DFT results

Q: What does r2SCAN+rVV10 give for the (213) surface of chalcopyrite ZnSnAs2 (I-42d)?
A: The surface energy σ is 0.92 J/m2.

Task: estimate the r2SCAN+rVV10 result for the (10-13) surface of Cs3Sb2Br6Cl3 (P-3m1).
Answer: surface energy σ 0.21 J/m2